Simulation summary

When a free-standing (100) film of 6 cation layers cut from polar orthorhombic (Pca21) ZrO2 (polar axis c, with 1 × (3 O replaced by 2 N) on each face per 26 Å² cell) is calculated with PBEsol on r2SCAN+rVV10 geometries (remark: not checked against measurements; the bare film is only metastable), the net energy cost per swap of 3 O in the bare film for 2 N, supplied by NH3 with loss of H2O (negative if downhill) is 4.755 eV. We ran r2SCAN on r2SCAN+rVV10 geometries on a Pca2_1 Hf0.5Zr0.5O2 (011) slab in vacuum (8 cation layers) ([001] polar axis, layer-by-layer Hf/Zr ordering, peroxide-type O adsorption on both faces (3 added O per face per 37 Å²)) (remark: not checked against measurements; includes the effect of the field from its faces' net charge; the bare film is only metastable) and found that its reaction energy per O added to the bare film as a peroxide from O2 (negative if favourable) is 0.466 eV.